Relaxed structures from a DFT study of interstitial Li near the interface of amorphous HfO2 on amorphous InGaZn4O7

They can include metastable forms and reference structures, such as a clean host or a free molecule. Learned potentials proposed many of the starting structures, and made any amorphous part.

A periodic cell (Ga11Hf40In11LiO157Zn44, net moment 1 μB), relaxed in HSE06:
264
Lattice="11 0 0 0 11 0 0 0 26.5684" pbc="T T T"
O 4.368 8.659 0.077
O 10.958 7.103 0.535
O 2.943 6.489 0.645
O 6.862 8.917 0.626
In 1.504 2.423 0.858
O 9.679 9.472 0.894
Zn 7.371 7.048 1.057
Zn 0.138 10.74 1.082
Zn 5.844 1.713 1.261
O 6.163 5.506 1.312
O 1.324 4.405 1.421
Zn 2.8 8.338 1.426
O 5.203 10.885 1.468
Li 5.321 8.907 1.618
O 1.857 9.949 1.576
In 7.852 10.387 1.616
O 10.873 1.531 2.047
Zn 4.434 6.035 1.965
Zn 10.149 7.896 2.176
Zn 3.409 10.96 2.194
O 2.681 1.773 2.472
O 5.47 3.083 2.542
O 7.818 1.182 2.618
O 8.876 3.986 2.732
Zn 6.919 4.301 2.673
O 8.45 7.143 2.712
O 4.268 7.811 2.79
Ga 9.295 2.23 2.854
Zn 1.459 5.102 3.161
O 3.474 5.366 3.573
Zn 1.03 1.798 3.708
In 3.786 3.172 3.676
O 0.139 6.452 3.66
O 6.979 9.754 3.658
O 10.285 9.127 3.945
Zn 5.383 8.752 4.018
In 9.025 5.665 4.096
O 4.129 10.432 4.102
Zn 5.951 0.399 4.241
O 1.766 3.489 4.389
O 10.055 1.832 4.568
O 7.049 4.9 4.587
O 2.216 8.296 4.59
Zn 8.34 8.786 4.656
Ga 3.461 6.832 4.758
Ga 0.423 7.895 4.774
Zn 10.233 10.907 4.758
O 5.06 2.075 5.014
O 1.345 0.256 5.097
Ga 2.764 9.977 5.207
Zn 6.403 3.377 5.508
O 5.068 7.495 5.533
O 8.287 7.163 5.686
O 10.051 4.934 5.841
Zn 1.047 4.629 5.852
Zn 9.601 3.033 6.125
Zn 6.546 6.147 6.095
O 8.915 10.334 6.091
O 2.442 6.02 6.208
O 6.039 10.825 6.33
Ga 1.231 1.337 6.638
O 0.135 7.89 6.59
Zn 4.72 1.273 6.741
O 7.795 2.391 6.718
Ga 7.701 0.471 6.92
O 0.529 2.992 6.924
O 5.387 4.571 6.885
Zn 5.301 9.013 6.92
O 3.291 9.439 6.928
In 9.482 6.535 7.328
O 2.896 1.077 7.378
Zn 10.248 9.545 7.394
Zn 3.711 5.248 7.554
Zn 1.978 7.67 7.619
O 0.081 0.333 7.673
O 7.665 5.52 8.006
In 6.613 3.663 8.425
O 6.265 8.297 8.418
O 5.248 2.034 8.487
Ga 2.684 10.46 8.504
O 7.688 0.236 8.729
Zn 0.655 3.892 8.717
O 10.731 5.593 8.733
O 9.38 8.394 8.745
O 3.45 6.885 8.777
O 1.407 9.151 8.849
O 2.619 4.151 8.928
Zn 3.345 2.359 9.203
Ga 0.251 0.942 9.416
Zn 5.762 0.532 9.594
In 6.761 6.475 9.623
O 4.199 10.241 9.638
Zn 4.564 8.293 9.699
O 2.054 0.814 9.804
O 10.68 2.608 9.801
In 7.694 9.348 9.824
O 5.349 4.943 10.055
In 10.881 8.967 10.294
Zn 8.286 1.372 10.413
O 7.375 3.141 10.417
O 10.103 10.926 10.372
In 3.302 5.556 10.452
Ga 10.306 5.943 10.461
O 8.466 6.127 10.881
O 6.234 8.047 10.927
O 6.932 0.03 11.09
O 4.06 2.141 11.055
O 0.526 7.169 11.062
Zn 5.572 3.384 11.364
In 3.348 0.044 11.546
O 8.979 8.902 11.501
Zn 8.463 4.281 11.628
O 3.744 7.338 11.593
O 10.482 4.582 11.713
Zn 10.767 2.642 11.756
O 1.589 9.93 11.963
Zn 2.032 8.063 12.114
O 2.416 4.739 12.174
Zn 9.444 10.662 12.247
O 9.092 1.633 12.307
Zn 2.752 2.735 12.415
Zn 8.289 7.411 12.521
Ga 5.184 8.033 12.584
O 4.754 9.83 12.619
Zn 6.422 10.836 12.943
O 1.03 1.909 12.979
Zn 0.594 5.496 13.075
O 5.158 4.016 13.203
O 6.528 7.036 13.416
O 3.724 0.999 13.468
O 8.207 4.132 13.558
O 1.441 7.184 13.728
Zn 1.055 10.903 13.703
O 6.565 1.641 13.823
Zn 3.507 5.005 13.809
Ga 8.288 2.305 13.873
O 9.547 6.696 13.881
O 10.205 10.006 13.891
Zn 6.516 5.108 13.956
Zn 10.751 8.149 14.305
O 7.174 9.598 14.283
O 2.938 3.192 14.454
O 10.941 4.321 14.643
O 4.498 8.168 14.638
Zn 4.077 10.294 14.587
Hf 4.817 2.24 14.698
O 2.203 9.762 14.912
Hf 1.097 2.707 14.996
O 9.321 1.566 15.2
Hf 9.277 5.29 15.342
Hf 2.568 7.742 15.405
Hf 8.743 10.335 15.383
O 3.054 5.777 15.51
Hf 6.51 7.859 15.513
O 0.96 0.867 15.594
O 7.262 5.915 15.61
O 4.767 0.697 16.023
O 5.066 3.793 16.057
O 0.63 7.949 16.127
O 8.461 8.363 16.121
O 8.182 3.789 16.231
O 7.537 0.475 16.549
O 10.248 10.005 16.629
O 1.785 3.32 16.821
Hf 1.305 10.29 16.866
O 5.379 6.588 17.005
O 5.837 9.117 16.973
O 9.806 6.04 17.137
Hf 8.721 2.094 17.22
Hf 3.347 4.623 17.175
O 2.889 8.766 17.184
Hf 6.574 4.728 17.362
Hf 10.101 8.045 17.467
Hf 5.84 0.073 17.664
O 1.924 0.713 18.078
O 10.224 3.515 18.053
Hf 4.462 7.929 18.177
O 10.128 1.039 18.3
O 7.218 2.865 18.316
O 2.971 6.235 18.349
Hf 0.878 2.308 18.515
O 4.871 4.269 18.512
O 0.333 9.393 18.638
O 7.656 5.827 18.743
O 8.743 8.669 18.917
O 7.468 0.282 19.01
O 4.729 9.878 18.962
O 5.069 1.489 19.208
O 2.306 3.807 19.197
Hf 9.532 5.103 19.181
O 0.284 6.865 19.326
Hf 9.334 10.61 19.567
O 5.6 7.41 19.825
Hf 4.161 3.227 20.095
Hf 1.825 5.685 20.087
Hf 7.176 1.983 20.3
Hf 7.635 7.661 20.26
O 8.623 3.628 20.365
Hf 1.041 8.769 20.376
O 0.602 2.004 20.518
O 2.719 7.572 20.641
O 2.374 10.307 20.565
Hf 4.333 10.967 20.55
O 10.92 4.67 20.716
O 8.948 1.12 20.842
O 8.972 6.398 20.902
O 10.845 10.341 21.047
O 5.878 3.415 21.095
O 3.304 1.661 21.175
O 3.54 4.989 21.183
O 8.323 9.517 21.287
O 6.135 0.516 21.422
Hf 9.975 2.732 21.566
Hf 4.666 7.385 21.669
Hf 1.546 0.711 21.826
O 4.708 9.436 21.875
O 6.702 7.95 22.118
O 10.909 7.986 22.06
O 1.369 5.942 22.303
Hf 10.196 5.885 22.443
O 7.828 2.534 22.665
O 5.689 5.886 22.669
Hf 6.618 10.009 22.659
O 10.809 1.154 22.941
Hf 6.517 4.074 22.948
Hf 9.87 9.864 22.86
O 1.708 3.273 22.979
O 1.573 9.726 22.989
Hf 2.929 4.698 23.133
O 10.262 3.942 23.184
O 3.519 7.272 23.349
O 8.233 5.49 23.37
Hf 1.488 7.712 23.455
O 4.588 3.489 23.598
O 8.258 10.883 23.579
O 2.325 0.99 23.757
O 8.78 8.295 23.81
Hf 7.086 7.067 24.09
O 5.717 0.62 24.235
O 6.024 8.897 24.42
Hf 0.495 2.484 24.49
O 10.924 6.727 24.453
Hf 7.736 1.533 24.636
O 10.761 9.643 24.739
Hf 4.007 1.895 24.805
O 7.145 3.595 24.946
Zn 9.096 4.188 24.891
O 2.435 5.676 24.861
Hf 1.812 10.437 24.979
O 9.513 2.116 25.105
O 5.571 6.156 25.268
O 2.126 8.425 25.261
Hf 3.871 7.177 25.454
O 2.335 2.889 25.582
O 3.643 0.036 25.718
O 10.933 4.135 25.705
Hf 9.811 8.078 25.655
O 8.23 6.841 25.854
Hf 5.572 10.222 25.955
O 0.788 0.85 26.057
Zn 5.865 4.416 26.241
O 5.005 2.659 26.328
O 7.207 0.545 26.396
Hf 1.074 5.609 26.394

A periodic cell (Ga22Hf80In22LiO314Zn88, charge +1), relaxed in HSE06:
527
Lattice="11 11 0 -11 11 0 0 0 26.5684" pbc="T T T"
O -6.615 8.611 0.134
O 4.367 8.659 0.106
O -0.044 7.106 0.545
O 6.853 8.927 0.645
O 2.943 17.478 0.649
O -0.042 18.106 0.552
O 2.947 6.49 0.659
In 1.407 2.486 0.849
O -4.216 8.949 0.897
O -1.264 9.483 0.877
In 1.553 13.444 0.856
O -1.345 20.482 0.915
Zn -3.661 7.075 1.091
Zn 0.203 10.755 1.079
Zn -3.619 18.068 1.08
Zn 0.1 21.76 1.062
Zn 5.787 12.724 1.248
O -4.832 5.516 1.327
O -4.833 16.533 1.323
O 1.279 4.454 1.444
Zn 2.802 8.335 1.434
Zn -8.162 8.366 1.419
Zn -5.063 12.766 1.388
O 1.335 15.417 1.446
O -9.161 9.963 1.469
In -3.002 10.488 1.548
O 5.203 10.889 1.502
O -5.841 10.964 1.509
Li 5.318 8.902 1.649
In 7.835 10.402 1.635
O 1.866 9.939 1.662
Zn 4.426 17.051 1.941
Zn 4.427 6.022 1.983
O -0.082 12.565 2.033
O -0.184 1.535 2.059
Zn -7.688 11.053 2.137
Zn -0.831 7.897 2.17
Zn 3.414 10.967 2.237
Zn -0.837 18.915 2.186
O -3.138 12.396 2.293
Zn -5.467 9.145 2.47
O 2.702 12.79 2.49
O -8.397 12.852 2.453
O 5.469 14.087 2.549
O -5.564 14.178 2.591
O -2.128 3.99 2.735
Zn -4.09 4.308 2.687
O 7.782 12.161 2.723
O -2.095 15.086 2.712
Zn -4.069 15.351 2.693
O -2.554 7.183 2.77
O 4.251 7.799 2.844
Ga -1.658 13.334 2.762
O -2.55 18.194 2.756
Ga -1.742 2.227 2.895
O -6.772 7.81 2.865
Zn 1.454 5.123 3.183
Zn 1.506 16.138 3.185
O 3.449 5.375 3.595
O -3.947 9.925 3.56
O 3.502 16.397 3.595
Zn 0.996 1.822 3.716
O 0.122 6.467 3.684
O 6.975 9.739 3.667
Zn 1.034 12.816 3.717
In -7.251 14.166 3.699
In 3.792 14.204 3.691
O 0.153 17.463 3.667
O -0.751 9.143 3.927
O -7.011 10.594 4.005
O -0.696 20.135 3.955
In -1.957 5.641 4.117
Zn 5.372 8.775 4.051
O 4.136 10.447 4.133
In -1.952 16.696 4.116
Zn 5.996 11.433 4.19
O 1.742 3.504 4.424
Zn -2.804 8.607 4.373
Zn -5.206 11.212 4.381
O 1.779 14.504 4.414
O -1.001 12.853 4.505
O -0.96 1.845 4.597
O -3.924 4.868 4.607
O 2.187 8.319 4.612
Zn 8.356 8.757 4.615
O -3.923 15.901 4.615
Ga 3.658 18.037 4.582
O 2.223 19.331 4.607
Ga 3.453 6.868 4.742
Zn -0.876 10.922 4.712
Ga 0.386 7.934 4.78
Zn 10.234 10.909 4.78
Ga 0.449 18.896 4.784
O -5.978 13.085 5.048
O 5.069 13.07 5.009
O -9.688 11.285 5.115
O 1.328 11.277 5.095
Ga -8.231 10.014 5.178
Ga 2.747 10 5.209
Zn -4.63 14.38 5.481
Zn 6.404 14.361 5.527
O 5.058 7.504 5.558
O -2.698 7.163 5.655
O -5.924 7.386 5.692
O -2.721 18.17 5.709
Zn 1.045 4.648 5.882
O -0.948 4.936 5.869
Zn 1.068 15.661 5.886
O -0.944 15.943 5.851
Zn -4.463 6.136 6.08
O 8.92 10.338 6.106
O -2.083 10.438 6.134
Zn -1.408 14.045 6.086
Zn -4.455 17.155 6.101
Zn -1.406 3.039 6.156
O 2.437 6.045 6.221
O 6.049 10.822 6.333
O 2.394 17.066 6.267
O -4.976 10.858 6.375
O 0.119 7.915 6.597
Ga 1.227 12.329 6.647
O 0.098 18.898 6.582
Ga 1.207 1.351 6.652
Zn 4.721 12.254 6.728
O -3.223 13.437 6.733
O 7.798 13.384 6.742
Zn -5.623 8.984 6.752
Zn -6.316 12.306 6.771
O 0.513 3.004 6.949
Zn 5.302 9.024 6.937
O -7.671 9.505 6.894
O 3.287 9.455 6.928
Ga -3.309 11.525 6.945
Ga 7.703 11.461 6.938
O 0.502 13.975 6.911
O 5.381 15.508 6.9
O -5.62 15.583 6.886
In -1.532 6.561 7.322
In -1.516 17.54 7.339
Zn -0.808 9.569 7.36
O -8.133 12.127 7.415
O 2.901 12.089 7.381
Zn -0.752 20.54 7.41
Zn 3.716 16.288 7.486
Zn 3.712 5.264 7.557
Zn 1.99 7.681 7.607
Zn 1.992 18.636 7.566
O 0.081 0.331 7.694
O 0.155 11.28 7.714
O -3.35 5.522 7.995
O -3.347 16.527 8.02
O -4.654 8.346 8.36
O 6.271 8.301 8.43
In -4.395 14.682 8.42
In 6.584 14.658 8.442
Ga -8.32 10.457 8.474
Ga 2.678 10.461 8.51
O 5.268 13 8.479
O -5.757 13.063 8.497
Zn 0.643 3.899 8.739
O -0.298 5.594 8.734
O -1.625 8.399 8.733
O 7.709 11.224 8.745
Zn 0.672 14.882 8.71
O -0.29 16.564 8.735
O 3.468 6.878 8.781
O -3.319 11.281 8.753
O -1.601 19.38 8.765
O 1.426 20.121 8.801
O 2.61 4.155 8.934
O 1.465 9.106 8.896
O 2.639 15.147 8.89
O 3.488 17.906 8.859
Zn -7.681 13.355 9.217
Zn 3.365 13.357 9.191
Ga 0.254 0.93 9.437
Ga 0.266 11.929 9.443
Zn -6.358 8.359 9.471
In -4.239 6.464 9.613
O 4.207 10.237 9.633
O -6.8 10.26 9.605
Zn 5.765 11.521 9.617
Zn -5.259 11.567 9.611
In -4.242 17.485 9.636
Zn 4.561 8.296 9.721
O -0.309 2.597 9.817
In 7.725 9.338 9.841
In -3.319 9.363 9.8
O -8.949 11.777 9.83
O 2.071 11.808 9.816
O -0.293 13.599 9.805
O 5.369 15.906 10.026
O -5.651 15.947 10.053
In -0.119 8.953 10.268
In -0.049 19.953 10.32
O -0.891 10.897 10.372
O 10.126 10.895 10.388
Zn -2.748 12.369 10.44
Zn 8.29 12.358 10.424
O -3.642 14.143 10.407
O 7.391 14.128 10.402
In 3.316 16.514 10.45
In 3.305 5.557 10.458
Ga -0.714 5.937 10.466
Ga -0.695 16.93 10.464
O -2.555 6.122 10.884
O -4.929 7.989 10.855
O 6.24 8.049 10.94
O -2.54 17.126 10.877
O -6.935 13.118 11.05
O 4.097 13.112 11.034
O 0.565 18.127 11.045
O 0.49 7.169 11.079
O -4.108 11.002 11.091
O 6.946 11.011 11.099
Zn -5.438 14.382 11.367
Zn 5.591 14.361 11.37
O -2.081 8.89 11.477
In -7.661 10.993 11.541
In 3.346 11.031 11.546
O -1.994 19.876 11.508
Zn -2.545 4.271 11.635
O 3.745 7.346 11.582
Zn -2.561 15.283 11.633
O -0.526 4.572 11.708
O -0.562 15.568 11.716
Zn -0.231 2.632 11.776
Zn -0.226 13.642 11.763
O -9.395 9.812 11.927
O 1.588 9.923 11.962
Zn 2.026 8.061 12.115
O 2.315 15.619 12.071
O 3.725 17.914 12.07
O 2.417 4.718 12.159
Zn -1.561 10.639 12.237
Zn 2.068 18.959 12.173
Zn 9.441 10.641 12.254
O -1.917 12.615 12.287
O 9.094 12.62 12.307
Zn -8.245 13.705 12.407
Zn 2.76 13.699 12.405
Zn -2.679 7.401 12.55
Zn -2.716 18.403 12.533
Ga -5.821 7.952 12.573
Ga 5.177 8.031 12.606
O -6.283 9.734 12.576
O 4.754 9.834 12.623
Zn -4.629 10.79 12.944
O 1.04 1.855 12.965
Zn 6.423 10.834 12.954
O 1.023 12.884 12.98
Zn 0.562 5.502 13.089
Zn 0.563 16.456 13.081
O -5.853 15.005 13.196
O 5.158 15.033 13.167
O -4.438 7.045 13.419
O 6.523 7.019 13.418
O -7.249 11.932 13.455
O 3.704 12.009 13.456
O -2.8 4.124 13.555
O -2.814 15.106 13.554
Zn 3.493 16.139 13.618
O 1.458 7.169 13.724
Zn -9.942 10.861 13.698
Zn 1.048 10.904 13.706
Zn 3.49 4.975 13.813
O -4.451 12.615 13.801
O 6.56 12.651 13.797
O 1.388 18.13 13.777
O -1.409 6.672 13.869
O -0.798 9.987 13.874
Ga -2.728 13.28 13.86
Ga 8.289 13.299 13.88
O -1.47 17.674 13.892
O -0.787 20.987 13.894
Zn -4.494 5.104 13.972
Zn -4.498 16.089 13.973
Zn -0.23 8.146 14.318
O -3.835 9.603 14.292
O 7.189 9.586 14.271
Zn -0.263 19.123 14.338
O 2.936 3.144 14.428
O 2.96 14.249 14.416
O -0.063 4.291 14.633
O 4.501 8.157 14.621
Zn -6.918 10.25 14.608
Zn 4.068 10.312 14.592
O -0.07 15.288 14.647
O -6.478 8.208 14.726
Hf -6.185 13.208 14.704
Hf 4.813 13.273 14.675
O -8.809 9.724 14.892
O 2.202 9.754 14.909
Hf 1.094 2.677 14.998
Hf 1.144 13.719 14.984
O -1.707 12.53 15.185
O 9.335 12.557 15.195
Hf -1.714 5.279 15.354
Hf 2.579 7.73 15.408
Hf -2.256 10.334 15.38
Hf 8.749 10.325 15.386
Hf -1.726 16.27 15.354
O 3.109 16.775 15.44
Hf 2.573 18.723 15.427
O 3.049 5.756 15.509
Hf 6.515 7.846 15.515
Hf -4.49 7.859 15.534
O -3.725 5.912 15.611
O -10.027 11.838 15.589
O 0.975 11.882 15.596
O -3.739 16.897 15.616
O -6.229 11.676 16.032
O 4.77 11.712 16.001
O -5.937 14.772 16.049
O 5.108 14.791 16.038
O 0.642 7.929 16.126
O -2.522 8.354 16.111
O -2.537 19.352 16.122
O -2.8 3.778 16.23
O -2.821 14.769 16.23
O 0.64 18.948 16.164
O 7.537 11.476 16.532
O -0.734 9.999 16.608
O -3.458 11.455 16.57
O -0.755 20.996 16.637
O 1.79 3.3 16.811
O 1.824 14.331 16.816
Hf -9.694 10.271 16.874
Hf 1.315 10.294 16.864
O -5.617 6.571 17.018
O 5.382 6.587 17
O -5.124 9.098 17.025
O 5.836 9.121 16.955
O -1.178 6.035 17.138
Hf 3.385 15.64 17.115
O -1.193 17.032 17.141
Hf 3.345 4.614 17.185
O -8.1 8.77 17.193
O 2.901 8.762 17.181
Hf -2.275 13.077 17.219
Hf 8.727 13.083 17.227
Hf -4.408 4.725 17.373
Hf -4.423 15.709 17.368
Hf -0.894 8.045 17.459
Hf -0.902 19.037 17.481
Hf 5.843 11.08 17.649
Hf -5.153 11.061 17.685
O -0.766 14.508 18.049
O -0.768 3.511 18.067
O -9.077 11.7 18.082
O 1.939 11.716 18.074
Hf -6.53 7.922 18.194
Hf 4.473 7.928 18.177
O -0.863 1.034 18.304
O -0.864 12.03 18.295
O -3.771 13.85 18.324
O 7.23 13.864 18.319
O 2.972 17.227 18.315
O 2.98 6.23 18.355
Hf 0.884 2.298 18.526
Hf 0.896 13.314 18.509
O -6.125 15.255 18.51
O 4.875 15.261 18.496
O 0.343 9.388 18.628
O -3.326 5.812 18.742
O -3.343 16.806 18.743
O 0.322 20.396 18.654
O -2.241 8.659 18.92
O -2.261 19.666 18.925
O -6.285 9.874 18.975
O 4.748 9.878 18.955
O -3.528 11.269 19.031
O 7.483 11.286 18.995
O 2.314 3.802 19.193
Hf -1.46 5.101 19.193
O -5.925 12.48 19.22
O 5.083 12.486 19.205
O 2.305 14.799 19.217
Hf -1.47 16.084 19.187
O 0.299 6.86 19.344
O 0.297 17.868 19.336
Hf -1.655 10.605 19.567
Hf 9.343 10.604 19.575
O -5.373 7.423 19.841
O 5.611 7.41 19.83
Hf 1.835 5.675 20.1
Hf -6.829 14.215 20.099
Hf 4.168 14.229 20.085
Hf 1.839 16.68 20.072
Hf -3.346 7.69 20.298
Hf 7.642 7.661 20.275
Hf -3.814 12.97 20.32
Hf 7.183 12.98 20.298
O -2.371 3.625 20.376
Hf 1.055 8.759 20.368
O -2.368 14.615 20.373
Hf 1.045 19.759 20.384
O 0.609 1.995 20.53
Hf 4.348 10.963 20.546
O 0.611 12.993 20.51
O -8.627 10.299 20.587
O 2.39 10.3 20.55
Hf -6.67 10.96 20.563
O 2.742 18.568 20.617
O -0.072 4.669 20.731
O 2.729 7.56 20.657
O -0.074 15.665 20.721
O 8.952 12.115 20.848
O -2.032 6.394 20.931
O -2.035 12.11 20.851
O -2.02 17.39 20.903
O -0.136 10.33 21.043
O -5.117 14.408 21.104
O 5.883 14.405 21.102
O -0.151 21.332 21.062
O 3.549 4.972 21.192
O -7.694 12.656 21.183
O 3.317 12.656 21.169
O 3.554 15.994 21.185
O -2.659 9.506 21.286
O 8.327 9.512 21.298
O -4.868 11.508 21.437
O 6.15 11.51 21.426
Hf -1.019 2.726 21.573
Hf -1.003 13.723 21.567
Hf -6.325 7.382 21.674
Hf 4.676 7.378 21.674
Hf -9.445 11.704 21.848
Hf 1.562 11.703 21.814
O -6.314 9.437 21.905
O 4.725 9.431 21.872
O 6.711 7.939 22.136
O -0.064 7.977 22.063
O -0.084 18.98 22.077
O -4.306 7.987 22.161
O 1.389 5.929 22.322
O 1.376 16.946 22.302
Hf -0.796 16.878 22.442
Hf -0.787 5.881 22.457
O -5.263 5.887 22.652
O 5.684 5.873 22.68
Hf -4.435 10.037 22.728
Hf 6.628 10.003 22.665
O -3.178 13.515 22.667
O 7.846 13.535 22.683
Hf -1.143 9.857 22.836
O -0.172 12.15 22.937
Hf -1.113 20.857 22.878
O -0.183 1.148 22.953
O 1.738 3.259 22.988
O -9.44 9.726 23.022
O 1.629 9.716 22.98
O 1.708 14.273 22.977
Hf -4.473 15.064 22.96
Hf 6.522 15.066 22.958
Hf 2.961 4.682 23.146
Hf 2.927 15.699 23.132
O -0.707 3.933 23.191
O -0.736 14.935 23.191
O -2.734 5.48 23.434
O 3.542 7.288 23.364
Hf 1.517 7.71 23.449
O -2.762 16.491 23.375
O 3.532 18.253 23.352
Hf 1.499 18.704 23.472
O -2.739 10.875 23.565
O 8.267 10.873 23.594
O -6.389 14.469 23.636
O 4.593 14.493 23.597
O 2.347 11.993 23.748
O -2.181 8.265 23.789
O -8.666 11.982 23.793
O -2.212 19.289 23.824
Hf -3.902 7.072 24.092
Hf -3.906 18.059 24.102
O -5.292 11.576 24.238
O 5.729 11.622 24.251
O 6.023 8.894 24.438
Hf 0.527 2.473 24.487
O -0.044 6.712 24.476
O -4.967 8.879 24.501
Hf 0.501 13.479 24.491
O -0.067 17.726 24.472
Hf -3.262 12.509 24.642
Hf 7.748 12.528 24.645
O -0.223 9.653 24.712
Hf 4.017 12.892 24.793
O -0.241 20.649 24.775
Zn -1.882 4.149 24.881
O 2.47 5.67 24.871
Hf -6.966 12.883 24.863
Zn -1.892 15.169 24.899
O 2.433 16.679 24.864
Hf -9.189 10.432 25.02
Hf 1.83 10.433 24.955
O -3.829 14.589 24.954
O 7.142 14.576 24.961
O -1.473 2.115 25.108
O -1.48 13.092 25.107
O -5.416 6.134 25.261
O 5.58 6.145 25.282
O 2.126 8.42 25.274
O 2.152 19.421 25.269
Hf -7.113 7.167 25.463
Hf 3.889 7.178 25.462
O 2.373 2.886 25.613
Hf -1.15 8.087 25.631
O 2.342 13.893 25.569
O -0.03 4.11 25.726
O 3.652 11.033 25.724
O -0.057 15.124 25.72
Hf -1.187 19.074 25.667
O -7.354 11.022 25.762
O -2.804 6.978 25.902
O -2.773 17.849 25.875
Hf 5.575 10.217 25.97
O 0.776 0.875 26.064
Hf -5.456 10.179 26.055
O 0.824 11.842 26.059
Zn 5.868 15.416 26.243
O -3.74 11.394 26.319
O 4.973 13.68 26.335
Zn -5.105 15.405 26.256
Hf 1.084 5.629 26.384
O 7.199 11.567 26.43
O -5.89 13.6 26.365
Hf 1.076 16.612 26.406
